* the reaction (CH3)2NNH2* → CH3N(CH2)NH2* + H* on Mo(110) precovered with 10.7 F per nm², 1.12 nm² cell: harmonic transition-state theory on RPBE//rev-vdW-DF2 (remark: the layer has a lower arrangement that the search missed; the barrier may be too high, as the path starts above the reactants' lowest state; the layer rearranges into a higher form than its reference, and a lower one may exist; any barrier to entering the layer is left out; may be too fast, as any rise to the separated fragments isn't counted) log10 of the reaction probability per collision from the gas (300 °C, if the layer doesn't block it) -6.6
* AlI3(ads) → AlI2(ads) + I(ads) on Me-amd-precovered (3.0 nm⁻²) Al/Ni-terminated NiAl(110), 1.64 nm² cell, Me-amd: N,N'-dimethylacetamidinate: harmonic transition-state theory on rev-vdW-DF2 (remark: this method missed its lab check on clean surfaces' barriers; any barrier to entering the layer is left out; no saddle, as the path falls straight to the products; may be too fast, as any rise to the separated fragments isn't counted) log10 of the reaction probability per collision from the gas (300 °C, if the layer doesn't block it) -2.4
* the reaction SiHCl3* → SiHCl2* + Cl* on Ni-terminated δ-Ni2Si(100) (axes b < a < c) precovered with 5.7 CO per nm², 1.05 nm² cell: harmonic transition-state theory on rev-vdW-DF2 (remark: this method missed its lab check on clean surfaces' barriers; the saddle has no imaginary mode on a rigid slab; the layer rearranges into a higher form than its reference, and a lower one may exist; the barrier may be too low, as DFT didn't follow the whole path) log10 of the reaction probability per collision from the gas (300 °C, if the layer doesn't block it) -3.6
* the reaction Nb(CH3)3Cl2* → Nb(CH3)3Cl* + Cl* on Si-terminated NbSi2(10-12) precovered with 13.7 Si per nm², 1.53 nm² cell: harmonic transition-state theory on r²SCAN+rVV10//rev-vdW-DF2 (remark: the same calculation in rev-vdW-DF2 missed its lab check on clean surfaces' barriers; the layer has a lower arrangement that the search missed; the barrier may be too high, as the path starts above the reactants' lowest state; may be too fast, as any rise to the separated fragments isn't counted) log10 of the reaction probability per collision from the gas (300 °C) -5.6
* elementary step WO2Cl2* → WO2Cl* + Cl* on Si-terminated WSi2(112) (tetragonal phase) at an initial Cl* coverage of 8.0 nm⁻², 1.24 nm² cell: harmonic transition-state theory on optB88-vdW//rev-vdW-DF2 (remark: the same calculation in rev-vdW-DF2 missed its lab check on clean surfaces' barriers; the layer has a lower arrangement that the search missed; the saddle has no imaginary mode on a rigid slab; the surface itself rearranges; the layer rearranges into a higher form than its reference, and a lower one may exist; may include a further rebuilding of the surface; may be too fast, as any rise to the separated fragments isn't counted) log10 of the reaction probability per collision from the gas (300 °C, if the layer doesn't block it) -3.1
* surface step SiI3N(C(CH3)(NCH3))(CH3)* → SiI2N(C(CH3)(NCH3))(CH3)* + I* on the Ni/Si-terminated NiSi(010) surface (axes b < a < c): harmonic transition-state theory on RPBE//rev-vdW-DF2 (remark: may include a sideways shift of the top layer, which this method favours) log10 of the reaction probability per collision from the gas (300 °C) -12.0
* reaction HCOOH* → HCO* + OH* on Ru(0001) precovered with 1.9 (MeCp) per nm², 1.59 nm² cell: harmonic transition-state theory on r²SCAN+rVV10//rev-vdW-DF2 (remark: the same calculation in rev-vdW-DF2 missed its lab check on clean surfaces' barriers; any barrier to entering the layer is left out) log10 of the reaction probability per collision from the gas (300 °C, if the layer doesn't block it) 0.0
* reaction Ir(MeCp)(cod)* → Ir(cod)* + (MeCp)* on Ir(111) precovered with 5.6 CO per nm², 1.61 nm² cell, cod: 1,5-cyclooctadiene: harmonic transition-state theory on RPBE//rev-vdW-DF2 (remark: DFT didn't follow the whole path; may be too fast, as any rise to the separated fragments isn't counted) log10 of the reaction probability per collision from the gas (300 °C, if the layer doesn't block it) -31.1
* reaction Cu(hfac)(cod)* → Cu(cyclo[CH2CH2CHCHCH2CHCHCH])(hfac)* + H* on Al-terminated θ-CuAl2(001) precovered with 21.9 Cu per nm², 1.83 nm² cell, cod: 1,5-cyclooctadiene, hfac: hexafluoroacetylacetonate: harmonic transition-state theory on rev-vdW-DF2 (remark: this method missed its lab check on clean surfaces' barriers; the barrier may be far too high, as the path may not begin at the reactant's lowest pose; counts from the reactant's rearranged layer; the top may be too high, as its layer is in a higher form than the reactant's; the layer is metastable; may be too fast, as any rise to the separated fragments isn't counted) log10 of the reaction probability per collision from the gas (300 °C) 0.0
* reaction Rh(CH2CHCHCH2)(Cp)* → Rh(CH2CHCHCH)(Cp)* + H* on Rh(111) precovered with 7.6 CO per nm², 1.57 nm² cell: harmonic transition-state theory on rev-vdW-DF2 (remark: this method missed its lab check on clean surfaces' barriers; only an estimate, as no saddle converged; may be too fast, as any rise to the separated fragments isn't counted) log10 of the reaction probability per collision from the gas (300 °C, if the layer doesn't block it) 0.0
* step Si2H6* → SiH3SiH2* + H* on Cl-precovered CsCl-type RuSi(110) (Ru/Si termination, 7.2 Cl nm⁻²), 0.97 nm² cell: harmonic transition-state theory on optB88-vdW//rev-vdW-DF2 (remark: the same calculation in rev-vdW-DF2 missed its lab check on clean surfaces' barriers; the surface itself rearranges; the layer rearranges into a higher form than its reference, and a lower one may exist; any barrier to entering the layer is left out) log10 of the reaction probability per collision from the gas (300 °C, if the layer doesn't block it) 0.0
* the reaction Ti(N(CH3)2)2Cl2* → Ti(N(CH3)2)2Cl* + Cl* on Al-terminated Al3Ti(110) precovered with 2.9 N(CH3)2 per nm², 1.4 nm² cell: harmonic transition-state theory on r²SCAN+rVV10//rev-vdW-DF2 (remark: the same calculation in rev-vdW-DF2 missed its lab check on clean surfaces' barriers; the barrier may be too high, as the path starts above the reactants' lowest state; may include the slab's own magnetism; the program warned about an electronic state; the layer rearranges into a higher form than its reference, and a lower one may exist; may be too fast, as any rise to the separated fragments isn't counted) log10 of the reaction probability per collision from the gas (300 °C, if the layer doesn't block it) -8.3